DFT results

At the r2SCAN with semicore states level, a Ga atom (bonded to 4 O at 1.80 to 1.90 Å) (the higher in coupling of 2 such) in amorphous InGaZnO4 (cooled at 270 K/ps) (defect-free, quenched sample 7) (remark: such values missed their lab check; a learned potential made the glass) shows a ⁷¹Ga quadrupole coupling constant (C_Q) of -18.4 MHz.